Calculated properties

With HSE06, we obtain for the (11-20) surface of RaPbTeO6 (P312, no. 149) (5.5 Å film) a calculated smallest direct gap of 3.355 eV.
With MS-B86bl, we obtain for Zr substituting for vanadium in VPd3 (Pm-3m, no. 221) (1 in 8) (remark: not the ground state) a density of states within about 0.4 eV of the Fermi level of 0.779 states/eV per atom, a spin polarisation near the Fermi level of 57.78 %, a net spin moment of the cell of 9.458 μB and a largest spin moment on one atom of 1.555 μB.
With MVS, we obtain for Y2IrNi3Ga4 (P-4m2, no. 115) a density of states within about 0.4 eV of the Fermi level of 0.575 states/eV per atom.
With HSE06, we obtain for the (110) surface of HgZnSe2 (I-42d) (10.4 Å film) a calculated smallest direct gap of 1.755 eV.